DD-PBE0 on HSE06 geometries run on alpha-Al2O3 (space group R-3c), Na on Al's site, charge 0, spin 1, about C1 symmetry, nucleus: Al with 6 O at 1.81 to 2.02 Å, 1.88 Å from the atom with the most spin, mean of 2 alike finished: ²⁷Al quadrupolar coupling constant = -4.84 MHz, net spin within the atom's Voronoi cell = -0.009 electrons
PBEsol on HSE06 geometries run on wurtzite AlN (space group P63mc), C on N's site next to Ti on Al's site, charge -1, spin 1/2, about Cs symmetry, nucleus: Al with 4 N at 1.85 to 1.90 Å, 3.14 Å from the atom with the most spin, mean of 2 alike (remark: the sign means little, as η is near 1) finished: ²⁷Al quadrupolar coupling constant = 2.69 MHz